crystal & symmetry & theory & volume per atom [Å^3/atom] \\
\hline
AlTe & R-3m & PET-OMat-S+D3(BJ) (machine-learned potential) & 30.5 \\
Fe$_{6}$Co$_{2}$NiSi$_{3}$ & Imm2 & GGA-PBEsol & 10.7 \\